First-principles data

Within r²SCAN, Ga substituting for Zn in CaZnSb2 (space group C2/m, monoclinic) (1 in 8) is found to have a unit-cell edge length a of 6.140 Å, a lattice constant b of 6.147 Å, a c lattice constant of 11.46 Å, a mean dopant-site bond length (CN = 8) of 2.950 Å and a relative variation of the volume per atom of 0.607 %.
Ba2SeH2 (space group I4/mmm, tetragonal) was studied in HSE, where its unit-cell edge length a equals 4.183 Å, its c lattice constant equals 13.83 Å, its D_calc equals 4.882 g/cm3, its avg. NN distance rNN equals 2.805 Å and its Se–neighbour distance averaged over the 20 closest atoms equals 3.850 Å.
Within r²SCAN, Cd substituting for Pd in Y3Pd2Al7 (space group R-3m, rhombohedral) (1 in 8) is found to have a unit-cell edge length a of 5.503 Å, a c lattice constant of 26.01 Å, a mean dopant-site bond length (CN = 6) of 2.720 Å and a relative variation of the volume per atom of 0.733 %.
Eu substituting for Sr in Ba2SrIn (space group P4/mmm, tetragonal) (1 in 8) was studied in GGA-PBEsol, where its unit-cell edge length a equals 4.244 Å, its c lattice constant equals 10.18 Å, its mean dopant-site bond length (CN = 12) equals 4.298 Å and its relative variation of the volume per atom equals -0.679 %.
Within r²SCAN, RhZn2Ga (space group P21/m, monoclinic) is found to have a unit-cell edge length a of 5.203 Å, a lattice constant b of 4.130 Å, a c lattice constant of 5.306 Å, a D_calc of 8.972 g/cm3, an avg. NN distance rNN of 2.497 Å and a conventional unit cell angle β of 99.92 degrees.
Within GGA-PBEsol, Ni substituting for Fe (site 2 of 3) in Fe2Co3Ge (space group P-3m1, trigonal) (1 in 12) is found to have a unit-cell edge length a of 3.968 Å, a c lattice constant of 9.765 Å, a mean dopant-site bond length (CN = 8) of 2.494 Å and a relative variation of the volume per atom of -0.544 %.
Ta2Fe3Ni (space group R-3m, rhombohedral) was studied in GGA-PBEsol, where its unit-cell edge length a equals 4.694 Å and its c lattice constant equals 11.78 Å.
LaRhSn5 (space group P4/mmm, tetragonal) was studied in r²SCAN, where its unit-cell edge length a equals 4.717 Å and its c lattice constant equals 7.793 Å.
Within r²SCAN, ScRhAu2 (space group I4/mmm) is found to have a unit-cell edge length a of 3.921 Å and a c lattice constant of 8.656 Å.
Within r2SCAN+D3(BJ), AlPS2Se2 (space group P222, orthorhombic) is found to have a unit-cell edge length a of 5.662 Å and a lattice constant b of 5.928 Å.
Within GGA-PBEsol, IrCo4Pt (space group P-3m1, trigonal) is found to have a unit-cell edge length a of 2.605 Å, a c lattice constant of 12.38 Å, a D_calc of 14.21 g/cm3, an avg. NN distance rNN of 2.474 Å and a min. internuclear distance of 2.409 Å.
CrFeSi (space group F-43m) was studied in r²SCAN, where its unit-cell edge length a equals 5.311 Å, its D_calc equals 6.026 g/cm3, its avg. NN distance rNN equals 2.300 Å and its min. internuclear distance equals 2.300 Å.
ScW (space group P4/nmm, tetragonal) was studied in r²SCAN, where its unit-cell edge length a equals 3.233 Å, its c lattice constant equals 7.568 Å, its D_calc equals 9.605 g/cm3, its avg. NN distance rNN equals 2.784 Å and its min. internuclear distance equals 2.674 Å.
CaPt5Sb (space group P-1, triclinic) was studied in GGA-PBEsol, where its unit-cell edge length a equals 5.325 Å, its lattice constant b equals 5.325 Å and its c lattice constant equals 10.70 Å.
Within r²SCAN, NbAgIn2 (space group P4/mmm, tetragonal) is found to have a unit-cell edge length a of 4.375 Å and a c lattice constant of 4.043 Å.
Within r²SCAN, LaZnAl (space group P4/nmm, tetragonal) is found to have a unit-cell edge length a of 4.351 Å and a c lattice constant of 7.461 Å.
In4As3Sb (space group P1, triclinic) was studied in r²SCAN, where its unit-cell edge length a equals 6.227 Å, its lattice constant b equals 7.607 Å and its c lattice constant equals 11.65 Å.
Within HSE, Be substituting for Zn (site 3 of 3) in Zn3Mo2O9 (space group P21/m) (1 in 6) is found to have a unit-cell edge length a of 7.744 Å, a lattice constant b of 7.195 Å, a c lattice constant of 8.248 Å, a mean dopant-site bond length (CN = 5) of 1.875 Å and a relative variation of the volume per atom of -5.247 %.
A (100) surface slab of CaPdAgSi2 (about 10 Å thick) was studied in GGA-PBEsol, where its unit-cell edge length a equals 4.210 Å, its lattice constant b equals 10.01 Å, its avg. NN distance rNN equals 2.541 Å and its thickness between the outermost atoms equals 8.892 Å.
Within r²SCAN, Cl substituting for F in Sr2CN2F2 (space group P-3m1, trigonal) (1 in 8) is found to have a unit-cell edge length a of 4.087 Å, a c lattice constant of 8.495 Å, a mean dopant-site bond length (CN = 10) of 2.969 Å and a relative variation of the volume per atom of 4.434 %.
Within r²SCAN, Ge substituting for Si (5-fold site) in Ba2Au4AgSi3 (space group C222) (1 in 9) is found to have a unit-cell edge length a of 6.549 Å, a lattice constant b of 6.530 Å, a c lattice constant of 10.35 Å, a mean dopant-site bond length (CN = 5) of 2.755 Å and a relative variation of the volume per atom of 0.695 %.
Within r²SCAN, Cr substituting for Cu in a sheet of CuGeO3 (copper metagermanate) (1 in 6) is found to have a unit-cell edge length a of 2.946 Å, a lattice constant b of 10.90 Å, a thickness between the outermost atoms of 6.356 Å, a mean dopant-site bond length (CN = 4) of 1.954 Å and a ΔA_atom/A_atom of -1.039 %.
InGa2Al2P5 (space group I-4m2) was studied in GGA-PBEsol, where its unit-cell edge length a equals 3.914 Å, its c lattice constant equals 27.73 Å, its D_calc equals 3.621 g/cm3, its avg. NN distance rNN equals 2.383 Å and its min. internuclear distance equals 2.363 Å.
Within r²SCAN, Ti6CSb (space group R-3) is found to have a unit-cell edge length a of 8.002 Å and a c lattice constant of 7.025 Å.